Simulation summary

Task: estimate the r²SCAN result for (Mg, O)-codoped zb-AlN (Mg on 4.17% of cation sites, O on 4.17% of anion sites) (zero stress, one Al46Mg2N46O2 special quasirandom structure (SQS)) (remark: not checked against measurements).
Answer: unit-cell parameter a 4.379 Å

Q: What does r2SCAN-D4//PBE0-D3(BJ) give for the gas-phase reaction AlH2Cp → AlH + CpH (remark: the same calculation in ωB97M-V missed its lab check)?
A: The 298 K enthalpy of reaction is 228.4 kJ/mol.

Task: estimate the rev-vdW-DF2 result for an ordered monolayer of the phosphonic acid C18H39O3P (R-PO(OH)2 → RPO3H* + H*, R = octadecyl, H* on a surface anion) on bare rutile SnO2(110) (coverage 4.66 molecules nm⁻², 2 per surface cell) (remark: this kind of calculation missed its lab check; sensitive to the slab's thickness; such changes were mostly too negative; not every molecule is bonded to the surface; protons moved, so the layer isn't quite the equation's product).
Answer: surface-dipole contribution to the work function change on coating (vacuum-level step, no band bending) -2.10 eV

Q: What does r2SCAN with a full core hole give for an O atom (of a hydroxyl; neighbours In at 2.13 Å (which has 5 O), In at 2.16 Å (6 O); H at 0.973 Å; 0.97 Å from the defect) at interstitial H (charge +1; as a hydroxyl; nearest metals In at 2.6 Å, In at 2.7 Å, Ga at 2.9 Å, In at 3.0 Å and Ga at 3.1 Å) in amorphous indium gallium zinc oxide with an atomic ratio of In:Ga:Zn = 3:1:2 (1 eV smearing, energy calibration from the experimental ZnO peak position) (remark: such values missed their lab check; a learned potential made the glass)?
A: The O K-edge absorption onset at a cross section of 0.25 Mb is 533.61 eV, the absorption-weighted mean photon energy ⟨E⟩ at the O K edge from 528 to 548 eV is 539.06 eV, the energy position of peak 1 of 2 in the O K-edge X-ray absorption near-edge structure is 536.8 eV and the O K-edge absorption peak energy (2nd of 2 peaks) is 546.6 eV.

Task: estimate the r2SCAN+rVV10 result for NF3 adsorbed on Si(111), with one H on each top Si atom (coverage 0.87 per nm², intact) (remark: at best metastable, as a reacted form is lower in r2SCAN+rVV10).
Answer: adsorption-induced deformation energy of the surface 0.01 eV, molecular deformation energy on adsorption 0.00 eV, E_int between the deformed adsorbate and surface -0.15 eV, change in nonlocal dispersion energy on adsorption -0.12 eV, ΔZPE of adsorption 0.01 eV and highest harmonic wavenumber of the adsorbate 1038 cm⁻¹

Q: What does RPBE ΔSCF on r2SCAN+rVV10 geometries give for a surface Ru atom (bonded to 6 Al and 4 Ru, and to C and Al of the adsorbate; 0.2 Å above the adsorbate-free surface's top heavy atom) beside reacted AlHMe2 (split into C2H6Al (on Ru) and H (on Ru)) on bare RuAl(110) (coverage 1.00 per nm²) (remark: its lab check passed, but had no case like this; other products may be lower)?
A: The Ru 3d5/2 binding energy shift relative to the substrate peak is 0.25 eV.

Task: estimate the ωB97X-D3(BJ) result for gaseous TiCl(NMe2)2⁺ (singlet, cation of: chlorobis(dimethylamido)titanium).
Answer: net Hirshfeld charge on the Ti atom 0.74 e, net Hirshfeld charge on the Cl atom -0.11 e, Hirshfeld charge of the most electron-rich dimethylamido ligand 0.17 e and highest charge on one dimethylamino ligand from Hirshfeld population analysis 0.20 e

Task: estimate the RPBE-D3//r2SCAN+rVV10 result for WCl5 adsorbed on 4H-SiC(0001) with monolayer OH termination of the top Si atoms (intact molecule, surface coverage 1.02 nm^-2) (remark: not checked against measurements; an idealized termination).
Answer: adsorption energy E_ads (negative = exothermic) -0.45 eV

Task: estimate the r2SCAN+rVV10//rev-vdW-DF2 result for the reaction SiHCl2* → SiHCl* + Cl* on Si-terminated C49-TiSi2(021) (axes a < c < b) (remark: the same calculation in rev-vdW-DF2 missed its lab check).
Answer: forward activation barrier from the adsorbed reactant 0.66 eV

Task: estimate the rev-vdW-DF2 result for the reaction Si2* → 2 Si* on Si-terminated MnP-type RhSi(011) (axes b < a < c).
Answer: d(Si–Si) at the saddle point for the bond being cleaved 2.73 Å, magnitude of the imaginary frequency at the transition state in the rigid-slab approximation 91 cm⁻¹, net QTAIM charge on the adsorbate in the transition state 0.78 e and ZPE correction to the forward barrier -0.01 eV

Q: What does r2SCAN+rVV10 give for Zn and Si co-doped wurtzite Al0.75Sc0.25N (4.17% and 4.17% of cation sites, respectively) (zero stress, one Al32Sc12Si2Zn2N48 special quasirandom structure (SQS))?
A: The open-circuit LA velocity along c, vL^D is 9.20 km s⁻¹.

Task: estimate the ωB97M-V//ωB97X-D3(BJ) result for the gas-phase dissociative electron attachment e⁻ + SiH3(OiPr) → SiH2(OiPr)⁻ + H (remark: not checked against measurements).
Answer: reaction threshold energy from thermochemistry at 0 K 2.55 eV

Q: What does GGA-PBEsol give for Li and Ti co-doped wurtzite AlN (4.17% and 8.33% of cation sites, respectively) (zero stress, one Al42Ti4Li2N48 special quasirandom structure (SQS))?
A: The open-circuit LA velocity along c, vL^D is 9.99 km s⁻¹.

Task: estimate the r²SCAN result for trisilicon tetranitride in P6_3/m (isostructural with β-Si3N4, [0001] tensile strain under uniaxial stress conditions).
Answer: bond distance r_Si–N (bond with the largest elongation, ε_tensile = 12.5%) 1.842 Å, bond distance r_Si–N (bond with the largest elongation, ε_tensile = 15%) 1.865 Å, bond distance r_Si–N (bond with the largest elongation, ε_tensile = 17.5%) 1.888 Å, bond distance r_Si–N (bond with the largest elongation, ε_tensile = 20%) 1.911 Å, bond distance r_Si–N (bond with the largest elongation, ε_tensile = 22.5%) 1.930 Å and bond distance r_Si–N (bond with the largest elongation, ε_tensile = 25%) 1.949 Å

Task: estimate the rev-vdW-DF2 result for the reaction Ru(tmm)(CO)3(g) + 11 H2O(g) → Ru(s) + 7 CO2(g) + 14 H2(g) (tmm: trimethylenemethane) (remark: this method missed its lab check, putting depositions too far uphill).
Answer: reaction energy (electronic) 3.61 eV, reaction free energy ΔG(T = 200 °C, pi = 1 bar for each gas) -3.24 eV, reaction free energy ΔG(T = 300 °C, pi = 1 bar for each gas) -4.16 eV and reaction free energy ΔG(T = 400 °C, pi = 1 bar for each gas) -5.12 eV

Q: What does transition-state theory on HSE06-D3(BJ)//r2SCAN+rVV10 give for the reaction [C5H7O2]* + Mo(MeCp)(CO)2(NO) → [C5H7O2]Mo(MeCp)(CO)(NO)* + CO (Mo(MeCp)(CO)2(NO) = dicarbonyl(methylcyclopentadienyl)(nitrosyl)molybdenum) at a full inhibitor layer of acetylacetone (enol) (bound by Hacac + OH* → C5H7O2* + H2O; 3.6 per nm²) on amorphous Al2O3 film surface with an areal OH density of 7.2/nm² (supercell area 1.11 nm², p_gas = 10 Pa) (remark: not checked against measurements; an unconfirmed saddle; one patch of a glass that a learned potential made; the slab has a lower form; with estimated vibrations)?
A: The log10 of the net turnover frequency in s⁻¹ at 150 °C, neglecting competing reactions is -18.0, the log10 of the net turnover frequency in s⁻¹ at 250 °C, neglecting competing reactions is -15.1 and the log10 of the net turnover frequency in s⁻¹ at 350 °C, neglecting competing reactions is -13.1.

Task: estimate the HSE06 result for N on O's site in a stack of monoclinic HfO2(010) between TiN(001) electrodes (site in the monoclinic-phase HfO2 film with 3 Hf bonds, 7.0 Å from the electrode's outermost plane at interface 1, 9.4×10¹³ cm⁻²) (remark: one site in one model).
Answer: equilibrium defect charge state at the electrode's Fermi level -1 e, ΔN_Bader of the electrode due to the defect (positive for electrons gained) -0.54, shortest bond length of the N atom, to Hf 2.08 Å and atoms-in-molecules (AIM) net charge on the nitrogen atom -1.78 e

Q: What does LAK on r2SCAN geometries give for an O atom (bonded to 1 In and 3 Zn; 3.48 Å from the defect) at an O vacancy holding one H (charge -1; as H on metal; the missing O was bonded to 1 Ga and 2 Zn; nearest metals Zn at 1.9 Å, Ga at 2.0 Å, Zn at 2.1 Å, Ga at 2.6 Å and Zn at 2.9 Å) in amorphous InGaZnO4 (remark: such values missed their lab check; a learned potential made the glass; metals trap two of the electrons, and in HSE06 such forms are almost never as stable as charge +1; includes a lasting rearrangement of the glass; the sign means little, as η is near 1)?
A: The nuclear quadrupole coupling constant C_Q of ¹⁷O is 3.04 MHz.

Q: What does r²SCAN give for the point defect Er_{La} in hexagonal lanthanum sesquioxide?
A: The Er–O nearest-neighbour bond length for charge +2 is 2.15 Å, the Δr(Er) from the lattice site, q = +2 is 0.36 Å, the Er–O nearest-neighbour bond length for charge 0 is 2.20 Å, the Δr(Er) from the lattice site, q = 0 is 0.13 Å, the Er–O nearest-neighbour bond length for charge -1 is 2.17 Å and the Δr(Er) from the lattice site, q = -1 is 0.13 Å.

Task: estimate the HSE06-D3(BJ)//r2SCAN+rVV10 with a ωB97M-V cluster correction result for the etch step (*O)SiF3 + NH3(g) → *OH + SiF3(NH2)(g) (NH3 breaking the last Si-O back bond; once the site has reacted with 2 HF) on single-silanol-terminated (101) surface of α-cristobalite SiO2 with a hydroxyl density of 4.9 nm⁻² (1.63 nm² slab model) (remark: r2SCAN+rVV10 missed its lab check on barriers; a higher saddle may lie on the way; a lower path may exist).
Answer: barrier height ΔE‡ above the adsorbed pre-reaction complex 1.61 eV, ΔETS vs. isolated reactants 0.74 eV, reverse barrier from the adsorbed products 0.77 eV and largest forward energy span between any two states of the reaction profile, including desorption 1.61 eV

Task: estimate the GGA-PBEsol result for zinc blende GaN with Mg on 8.33% of the cation sites and Hf on 8.33% of the cation sites (stress-free, one quasi-random Ga40Mg4Hf4N48 cell) (remark: not checked against measurements).
Answer: energy above the wurtzite phase 15.1 meV per formula unit

Q: What does r²SCAN give for the Σ33 [1-10](554) symmetrical tilt grain boundary in face-centered cubic aluminum?
A: The radius of the largest empty sphere, measured to the nearest atom center is 2.31 Å.

Q: What does HSE06 give for an intact O2 molecule in the interstitial space of amorphous In–Ga–Zn oxide (In/Ga/Zn = 2/1/1) (at a site beside a void where it rests at charge 0 as a triplet O2 molecule, with O bonded to In at 2.54 Å, In at 2.57 Å, and O bonded to no metal, Fermi level at the conduction band minimum, against O2 gas) (remark: a learned potential made the glass; not checked against measurements, and a related check on crystals missed; without dispersion; one site in one model)?
A: The E_form, charge state 0 is 1.75 eV and the E_form, charge state -1 is 0.82 eV.

Task: estimate the r²SCAN result for the (C_{O}–C_{O}) defect complex in hafnium(IV) oxide in Pca2_1 (lowest formation energy configuration for each q) (remark: not checked against measurements).
Answer: lowest principal value of the elastic dipole tensor for q = +2, EF = E_VBM (positive = expansive) -0.9 eV, intermediate principal double-force moment of the defect (elastic dipole, positive = expansive), charge +2, Fermi level at the top of the valence band 11.6 eV and maximum eigenvalue of the elastic dipole tensor Pij for q = +2 and EF = E_VBM (positive = expansive) 25.1 eV